| formula | functional | remark | result |
|---|---|---|---|
| a-(Bi2O3)0.399(ZrO2)0.392(TiO2)0.21 | r2SCAN+rVV10 | a learned potential made the glass | mass density (ρ) 7.148 g/cc; Young's modulus (Y) 69.4 GPa; average number of nearest neighbors per cation 5.60; average bond length d_avg 2.191 Å; energy of formation -2.36 eV per atom |
| melt-quenched amorphous 47HfO2-42ZrO2-11TiO2 (mol%) | r2SCAN with HSE06's shift | a learned potential made the glass | computed Tauc bandgap Eg 4.40 eV; refractive index at 633 nm 2.199 |
| a-(In2O3)0.389(ZnO)0.5(GeO2)0.111 | r2SCAN+rVV10 | a learned potential made the glass | mass density (ρ) 6.332 g/cc; Young's modulus (Y) 103 GPa; average number of nearest neighbors per cation 5.05; average bond length d_avg 2.080 Å; energy of formation -1.71 eV per atom |
| a-Sn14As5Te9Se72 | r2SCAN | a learned potential made the glass | static k value 11.7 |
| a-(SiO2)0.58(SrO)0.35(BaO)0.07 | r2SCAN | a learned potential made the glass | static k value 7.72 |
| a-(La2O3)0.491(Y2O3)0.327(SrO)0.182 | r2SCAN with HSE06's shift | a learned potential made the glass | computed Tauc bandgap Eg 4.88 eV; refractive index at 633 nm 2.022 |
| a-(Al2O3)0.493(SiO2)0.507 | r2SCAN+rVV10 | a learned potential made the glass | mass density (ρ) 2.886 g/cc; Young's modulus (Y) 126 GPa; average number of nearest neighbors per cation 4.32; average bond length d_avg 1.749 Å; energy of formation -3.09 eV per atom |
| a-Sn13Sb8Te79 | r2SCAN+rVV10 | a learned potential made the glass | mass density (ρ) 5.925 g/cc; Young's modulus (Y) 21.6 GPa; ⟨CN⟩ 2.65; average bond length d_avg 2.926 Å; energy of formation 0.0178 eV per atom |
| amorphous Mo63Ir26Zr11 alloy | r2SCAN | a learned potential made the glass | mass density (ρ) 12.24 g/cc; ⟨CN⟩ 12.6; average bond length d_avg 2.877 Å; energy of formation -0.0294 eV per atom |
| a-(HfO2)0.649(Ta2O5)0.182(Al2O3)0.169 | r2SCAN with HSE06's shift | a learned potential made the glass | computed Tauc bandgap Eg 4.84 eV; refractive index at 633 nm 2.059 |
| amorphous Ge20Te68Se12 | r2SCAN | a learned potential made the glass | static k value 23.1 |
| a-(Ga2O3)0.281(SnO2)0.561(In2O3)0.158 | r2SCAN | a learned potential made the glass | static k value 13.8 |
| amorphous As39Si11.5Te41.1Se8.4 | r2SCAN+D3 | a learned potential made the glass | ΔEf 0.0505 eV per atom |
| a-(SiO2)0.721(Al2O3)0.163(MgO)0.116 | r2SCAN+rVV10 | a learned potential made the glass | mass density (ρ) 2.533 g/cc; Young's modulus (Y) 83.0 GPa; average number of nearest neighbors per cation 4.18; average bond length d_avg 1.723 Å; energy of formation -3.00 eV per atom |
| amorphous Al37Hf35Zr28 oxynitride with 12% N | r2SCAN with HSE06's shift | a learned potential made the glass | computed Tauc bandgap Eg 4.44 eV; refractive index at 633 nm 2.079 |
| a-(ZnO)0.756(HfO2)0.207(Ga2O3)0.036 | r2SCAN+rVV10 | a learned potential made the glass | mass density (ρ) 6.366 g/cc; Young's modulus (Y) 96.0 GPa; average number of nearest neighbors per cation 4.53; average bond length d_avg 2.005 Å; energy of formation -2.13 eV per atom |
| a-(TiO2)0.675(Ta2O5)0.205(TeO2)0.12 | r2SCAN with HSE06's shift | a learned potential made the glass | computed Tauc bandgap Eg 3.94 eV; refractive index at 633 nm 2.268 |
| a-Hf0.54Y0.36Sr0.1O1.251N0.313 | r2SCAN+rVV10 | a learned potential made the glass | mass density (ρ) 7.443 g/cc; Young's modulus (Y) 124 GPa; average number of nearest neighbors per cation 6.10; average bond length d_avg 2.239 Å; energy of formation -3.31 eV per atom |
| a-(SiO2)0.671(B2O3)0.176(MgO)0.153 | r2SCAN with HSE06's shift | a learned potential made the glass | computed Tauc bandgap Eg 7.11 eV; refractive index at 633 nm 1.477 |
| a-(ZnO)0.687(Ga2O3)0.227(WO3)0.086 | r2SCAN | a learned potential made the glass | static k value 13.9 |
| a-Si59C21N20 (at.%, ρ = 2.661 g/cm³) | r2SCAN+rVV10 | a learned potential made the glass | Young's modulus (Y) 200 GPa; average bond length d_avg 1.978 Å; energy of formation -0.177 eV per atom; hydrostatic pressure P -4.4 GPa |
| a-(B2O3)0.392(Al2O3)0.208(SiO2)0.4 | r2SCAN+rVV10 | a learned potential made the glass | mass density (ρ) 2.205 g/cc; Young's modulus (Y) 53.2 GPa; average number of nearest neighbors per cation 3.61; average bond length d_avg 1.569 Å; energy of formation -2.79 eV per atom |
| a-(Ta2O5)0.235(HfO2)0.395(ZrO2)0.37 | r2SCAN+rVV10 | a learned potential made the glass | mass density (ρ) 7.785 g/cc; Young's modulus (Y) 128 GPa; average number of nearest neighbors per cation 6.28; average bond length d_avg 2.072 Å; energy of formation -3.42 eV per atom |
| a-(TiO2)0.693(Nb2O5)0.307 | r2SCAN+rVV10 | a learned potential made the glass | mass density (ρ) 4.248 g/cc; Young's modulus (Y) 94.0 GPa; average number of nearest neighbors per cation 5.69; average bond length d_avg 1.956 Å; energy of formation -3.06 eV per atom |
| amorphous Ge50Si11S39 | r2SCAN+rVV10 | a learned potential made the glass | mass density (ρ) 3.574 g/cc; Young's modulus (Y) 41.7 GPa; ⟨CN⟩ 3.20; average bond length d_avg 2.353 Å; energy of formation -0.168 eV per atom |
| amorphous Al87Zr13 oxide | r2SCAN | a learned potential made the glass | static k value 10.3 |
| a-(Al2O3)0.491(Ga2O3)0.295(WO3)0.214 | r2SCAN with HSE06's shift | a learned potential made the glass | computed Tauc bandgap Eg 4.32 eV; refractive index at 633 nm 1.796 |
| a-(Al2O3)0.589(La2O3)0.28(TiO2)0.131 | r2SCAN with HSE06's shift | a learned potential made the glass | computed Tauc bandgap Eg 4.78 eV; refractive index at 633 nm 1.842 |
| a-Ge16As37Se30S17 | r2SCAN with HSE06's shift | a learned potential made the glass; this method failed a lab check: Tauc gap, between like materials | computed Tauc bandgap Eg 1.54 eV |
| a-(Al2O3)0.25(HfO2)0.475(SiO2)0.275 | r2SCAN+rVV10 | a learned potential made the glass | mass density (ρ) 5.615 g/cc; Young's modulus (Y) 124 GPa; average number of nearest neighbors per cation 5.05; average bond length d_avg 1.917 Å; energy of formation -3.34 eV per atom |
| a-(ZnO)0.706(SnO2)0.225(Ga2O3)0.07 | r2SCAN with HSE06's shift | a learned potential made the glass | refractive index at 633 nm 2.046 |
| a-(SiO2)0.62(B2O3)0.17(TiO2)0.211 | r2SCAN with HSE06's shift | a learned potential made the glass | computed Tauc bandgap Eg 5.19 eV; refractive index at 633 nm 1.563 |